Calculated properties

According to RPBE + transition-state theory with a kT/h prefactor, an O vacancy near the interface of SiO2 on the polar faces of 4H-SiC (model 3) (1.9 Å into the amorphous SiO2 from interface 1, the Si face, (0001), of 4H-SiC against SiO2, total charge 0, reaction: Si-Si + H2 → Si-H + H-Si) (remark: one path at one site in one model; the reactants have a lower arrangement; not checked against measurements) has a base-10 logarithm of the zero-point-corrected forward rate in s⁻¹ at 125 °C of -9.7 and a base-10 logarithm of the zero-point-corrected forward rate in s⁻¹ at 400 °C of -0.2.
According to HSE06, a N-for-O substitution in zircon (ZrSiO4) (total magnetization (μB): 1 for q = 0, 0 for q = -1) (remark: such energies were too low in their lab check) has a vertical PL energy, conduction band electron captured by the defect at q = 0 of 2.74 eV, a vertical photoionization energy for electron emission from charge state -1 of 5.22 eV, a vertical optical emission energy, defect to valence band, charge -1 before capture of 1.23 eV and a vertical photoionisation energy for hole release from charge state 0 of 3.72 eV.
At the r²SCAN level, an O atom (bonded to 1 In and 2 Ga; 2.71 Å from the defect) at an O vacancy (charge +2; the missing O was bonded to 1 In and 2 Ga; nearest metals Ga at 2.6 Å, In at 2.6 Å, Ga at 2.8 Å, Ga at 3.0 Å and Ga at 3.2 Å) in amorphous In-Ga-Zn oxide (In:Ga:Zn = 1:4:1) (remark: not checked against measurements; a learned potential made the glass; without the cell's charged background, about 0.2 eV higher per unit of positive charge; with the core hole its sign may differ) shows an O 1s XPS binding energy shift (initial-state approximation) referenced to the mean of all O sites in the defect-free film of 0.73 eV and an initial-state contribution to the O 1s binding energy shift, referenced to the same atom with no defect present of 0.42 eV.
According to HSE06-D3(BJ)//r²SCAN+rVV10, a neutral Al atom on Si's site in hydrogen-terminated Si(001)-2×1 surface (2.36 nm² supercell) (remark: r2SCAN+rVV10 missed its lab check; a state is metallic, and so sensitive to the k-mesh; its electronic state is in doubt) has a segregation energy from the ninth atomic layer to the top atomic layer (negative if favourable) of -0.06 eV, a segregation energy from the ninth atomic layer to the third atomic layer (between the dimer rows), negative if favorable of -0.21 eV, a segregation energy from the ninth atomic layer to the third atomic layer (under a dimer row), negative if favorable of 0.20 eV, an E_seg (9th → 4th atomic layer, between the dimer rows), negative when favorable of -0.09 eV, a surface segregation energy from the 9th to the 6th atomic layer, negative if favored of -0.02 eV and a segregation energy from the ninth atomic layer to the top atomic layer, with that site's H gone to the gas as ½ H2 (negative if favourable) of -0.44 eV.
According to rev-vdW-DF2, the surface reaction C2H5_ads → CH3_ads + CH2_ads over Rh(100) (remark: not checked against measurements) has a ΔrE for separately adsorbed species of -0.03 eV.
According to r²SCAN, F hopping between interstitial positions in W2C (#162) (at the energy maximum along the (001) in-plane migration path, 6 W and 3 C around F) has an energy ħω of the lower of the two F modes transverse to the diffusion path (frozen lattice) of 32 meV and a higher vibrational energy ħω of F perpendicular to the migration path (host atoms fixed) of 54 meV.
According to HSE06 ΔSCF on r²SCAN+rVV10 geometries, a C atom (in C2H2; bonded to H and C, and to C of the surface) of reacted C2H2 (turned into C3H5 (with CH3 from the slab, on Si)) on (101) surface of α-cristobalite SiO2 bearing 2.4 trimethylsiloxy and 2.4 OH groups per square nanometer (areal coverage of 0.61 per square nanometer) (remark: its lab check passed, but had no case like this; one of several forms of this termination; other products may be lower) has a binding energy Eb of the carbon 1s level with respect to the vacuum level of the surface without adsorbates (calibrated to one measured line) of 289.31 eV.
According to r²SCAN+rVV10, MoS2 (#194) (2H polytype, [10-10] uniaxial tension, all other stress components zero) has a gap between the layers (at 0% tensile strain) of 3.103 Å, a gap between the layers (at 1% tensile strain) of 3.102 Å, a gap between the layers (at 2.5% tensile strain) of 3.098 Å, a gap between the layers (at 5% tensile strain) of 3.089 Å, a gap between the layers (at 7.5% tensile strain) of 3.077 Å and a gap between the layers (at 10% tensile strain) of 3.071 Å.
According to LAK on r²SCAN geometries, an O atom (bonded to 1 Ga and 3 Zn; 2.93 Å from the defect) at an O vacancy (charge +2; the missing O was bonded to 1 In, 1 Ga and 2 Zn; nearest metals Zn at 1.9 Å, Zn at 2.2 Å, Ga at 2.4 Å, In at 2.6 Å and Zn at 3.1 Å) in non-crystalline In–Ga–Zn oxide with [In]:[Ga]:[Zn] = 5:1:6 (remark: such values missed their lab check; a learned potential made the glass) has a ¹⁷O quadrupolar coupling constant C_Q of -3.00 MHz.
At the RPBE at r²SCAN's lattice level, a defect pair of a F-for-O substitution and an Al-for-La substitution in A-type La2O3 (+1 charge state, 6-fold coordinated O site, Cs symmetry) shows a mean bond length d_Al–O from the defect Al to its 4 nearest O atoms (70-atom host supercell, 1×1×1 k-mesh) of 1.814 angstrom and a shortest F–La bond length at the defect (70-site supercell, single k-point) of 2.601 angstrom.
According to r²SCAN+rVV10, one triplet O2 molecule in non-crystalline La2Si2O7 (at rest in the lowest-energy site of one cell, centered 2.32 Å from the nearest atom of the pristine glass, shortest O–O contact 2.76 Å) (remark: a learned potential made the glass; bonds of the glass change; the search can miss sites where the gas takes an electron or reacts) has a sum of the net Bader charges of the molecule's atoms of -0.08 e, a guest-to-free-molecule spin moment ratio of 0.96, an internuclear distance of the molecule's bond of 1.230 angstrom, a maximum host-atom displacement of 1.32 angstrom, a strain energy E_strain of the host glass of 0.35 eV and a residual E_strain (gas removed) of 0.28 eV.
According to B2GP-PLYP-D3(BJ)//ωB97X-D3(BJ), the gas-phase dissociation ScCl2(NMe2) → ScCl2 + NMe2 (remark: not checked against measurements) has a BDE(0 K) of 4.12 eV.